Simulation summary

formula	space group	system	method	remark	result
ordered HfSe0.5Te1.5	No. 164	-	rev-vdW-DF2	-	cell volume per atom 29.2 Å3/atom
L10 FeNi	P4/mmm	-	HSE06	-	theoretical E_gap 0.00 eV
Fe2Al3Si	Fd-3m	Ge substituting for Al, 1 in 12	HSE06	-	density of states N(E) averaged over approximately EF ± 0.4 eV 0.282 states/eV per atom
Ti4AuGaC2	No. 187	-	PBEsol	-	theoretical E_gap 0.00 eV
cation-ordered rocksalt Li3NbO4	-	N(O) defect (next to 3 Li and 3 Nb), 1/16 substitution	PBEsol+SOC	-	total magnetization of the cell 0.999 μ_B; largest on-site spin moment 0.456 μ_B; maximum on-site orbital magnetic moment (absolute value) 0.001 μ_B
Sr2Pb	No. 62	(001) face, 10.1-Å-thick slab	HISS+SOC	doubtful: the k-points may have missed a band edge, or a crossing of bands	electron affinity (EA) 2.54 eV
HfPtGe	No. 62	neutral H(i) defect, 24-site supercell, all Δμ = 0 relative to the elemental phases	WC	doubtful: it includes the strain energy of another functional's geometry	formation energy E_f 0.34 eV
TaSn3S2Se6	P3m1	neutral Se-on-Sn antisite (site 3 of 3), 48-atom cell	HSE06+D3(BJ)	-	density of states N(E) averaged over approximately EF ± 0.4 eV 0.164 states/eV per atom
BaPtGa3	-	slab model of the (100) surface, ca. 11 Å thick, outermost gallium exchanged for germanium	r2SCAN	-	work function Φ 3.65 eV
Sr2MgTeO6	No. 12	S(O) defect (5-fold site), 1/24 substitution	r2SCAN	-	substitutional energy 4.11 eV
Ta2WMoN4	No. 10	Bi(Ta) defect (site 2 of 2), 1/8 substitution	r2SCAN+SOC	-	density of states N(E) averaged over approximately EF ± 0.4 eV 0.380 states/eV per atom
Ta5Pd	P4/mmm	-	HISS	-	theoretical E_gap 0.00 eV